Calculated properties

formula; symmetry; case; functional; result
AlB4N5; I-4, tetragonal; +3% isotropic strain within the (001) plane; HSE06 hybrid DFT; calculated band gap 4.94 eV
Ba6NaCd2In3; Immm, orthorhombic; +2% isotropic strain within the (010) plane; DFT (PBEsol); "density of states within about 0.4 eV of the Fermi level 0.812 states/eV per atom; energy relative to the unstrained cell 3.392 meV/atom; mean in-plane stress, positive in tension 0.681 GPa"
Ca2SCl2; R-3m, rhombohedral; -; LMBJ; mean electron mass 1.02 m_e
NbAu2; P6/mmm, hexagonal; P = 4 GPa; MS-PBEl; "density of states within about 0.2 eV of the Fermi level 0.294 states/eV per atom; mean Fermi velocity 6.800 10⁵ m/s"